{"formula": "gaseous trimethylbismuth (BiMe3)", "case": "Bi atom (bonded to 3 C), isolated molecule", "xc": "r2SCAN on r2SCAN+rVV10 geometries", "Bader effective charge of bismuth in the ground state [e]": 0.92, "Bader charge of Bi with the core hole (hole charge included) [e]": 1.16}
{"formula": "copper", "sg": "#225", "case": "(111) cleavage through a layer of substitutional Bi on Cu sites, Γ_Bi = 4.52 nm⁻² (1 per 4 primitive 2D cells), cell charge q = 0, cleavage between atomic planes spaced by 2.06 Å, pre-cleavage state with Bi in the host", "xc": "DFT (r2SCAN)", "remark": "the guests by themselves already part the crystal", "Bi Bader charge [e]": 0.08, "shortest Bi-Cu interatomic distance [angstrom]": 2.768, "expansion perpendicular to the sheet [angstrom]": 1.40}
{"formula": "SiC", "sg": "F-43m", "case": "Bi on Si's site at the intrinsic stacking fault on (111), charge +1", "xc": "r2SCAN (VASP)", "Q_Bader(Bi), site nearest the fault plane [e]": 1.4, "minimum Bi–C separation for the site nearest the fault plane [angstrom]": 2.139, "Bi off-site displacement (site nearest the fault plane) [angstrom]": 0.02, "Bader charge of Bi far from the fault [e]": 1.3, "d_min(Bi–C) far from the fault [angstrom]": 2.138, "off-site shift Δr(Bi) at a site remote from the fault [angstrom]": 0.00}
{"formula": "added Bi atom in a-SiCN:H (H content 39 at.%)", "case": "charge q = 0, average of all cells", "xc": "DFT (r2SCAN)", "remark": "the glass is a bond-switching model; charge or spin leaves the guest in some cells; an electronic state is unsure", "Q_Bader(Bi) at the saddle point of the migration path [e]": 0.19, "N↑ − N↓ at the saddle point of migration [μ_B]": 1.5, "nearest-neighbour distance of Bi at the migration saddle point [angstrom]": 2.33, "network deformation energy of the glass in the activated state of the diffusion hop [eV]": 1.13}
{"formula": "one Bi atom on unsupported 1T-PtSe₂ monolayer with one missing Pt atom", "case": "in its adsorbed configuration, reached from the upper face", "xc": "r2SCAN+rVV10", "q_Bader(Bi) [e]": 0.83, "Hirshfeld spin moment of Bi [μ_B]": 0.23, "net spin moment [μ_B]": 1, "nearest-neighbour Bi–Se distance [angstrom]": 2.66, "nearest-neighbour Bi–Pt distance [angstrom]": 2.76}